Eu4MnS5 [I4] was studied in DFT-PBE, where its mean atomic volume equals 23.7 A^3/atom.
Within DFT (r2SCAN), Ni2Mn2SbAs [P-4m2, no. 115] is found to have a magnetic moment of 1.34 Bohr magnetons per atom.
Within DFT (r2SCAN), ZnYSi [I4_1md, no. 109] is found to have a magnetic moment of 0.00 Bohr magnetons per atom.
Within r2SCAN+U, MnCa3SrO5 [P2_1/m, no. 11] is found to have a magnetic moment of 0.00 Bohr magnetons per atom.
Within hybrid DFT (HSE06), BaSr2Bi2 [P-3m1] is found to have a calculated energy band gap of 1.35 eV.
KCs3Cl4 [Pm-3m, no. 221] was studied in DFT-PBE, where its magnetic moment equals 0.00 Bohr magnetons per atom.
Within DFT (r2SCAN), KCsTeI4 [Pmmm, no. 47] is found to have a magnetic moment of 0.00 Bohr magnetons per atom.
Within DFT-PBE, LiFePd6 [Fm-3m] is found to have a crystallographic density Dx of 9.96 g/cm^3, a signed distance to the hull of all other phases (positive above) of -8 meV per atom, a cohesive energy per atom of 3.79 eV per atom and a density of states at the Fermi level of 1.01 per eV per atom.
TiNaCs2Br6 [Fm-3m, no. 225] (double counting: following, kelvin: 600) was studied in PBEsol+DMFT at 600 K, paramagnetic, where its charge gap of the paramagnetic DMFT solution equals 0.8 eV, its largest dynamically screened local magnetic moment along a single axis in the paramagnetic phase (DMFT) equals 1.0 Bohr magnetons and its highest DMFT-calculated instantaneous local moment along the quantization axis equals 1.44 Bohr magnetons.
Within r2SCAN+rVV10, CsLi3Cl4 [I-4m2] is found to have a mean atomic volume of 23.5 A^3/atom.
Within the RPA on formation and cohesion (on PBEsol's orbitals), InBiS3 [Pnma, no. 62] is found to have a RPA formation energy of -0.57 eV per atom and an atomisation energy per atom within the random phase approximation (RPA) of 3.15 eV per atom.
YThTaO6 [P1] was studied in hybrid DFT (HSE06), where its mean atomic volume equals 12.5 A^3/atom.